Computed values

With LDA, we obtain for Pb2TiSnO6 (P4mm) (under uniaxial strain of -2% in the [110] direction) (remark: doubtful: it relaxed to a cell whose proportions differ from the given one's by over 8%) an atomic volume of 13 Å^3/atom.
Calculations on BaMn4O8 (R-3m) with MS2 yield an average DOS within approximately ±0.4 eV of the Fermi level of 0.182 states/eV per atom, a degree of spin polarisation around EF of -100 % and a maximum spin magnetic moment on a single atom of 2.286 μ_B.
With PBEsol, we obtain for ScZrRu3Ni3 (P-4m2) (+1.6% uniaxial strain along [110]) an atomic volume of 14 Å^3/atom.
With SevenNet-l3i5 (machine-learned potential), we obtain for ordered Zn2Sn0.5Si0.5O4 (F-43m) a GH of 38.85 GPa, a Hill Young's modulus EH of 107.5 GPa, a C11 of 181.4 GPa, a C12 of 140.7 GPa, a C44 of 59.79 GPa and a ν (Hill average) of 0.384.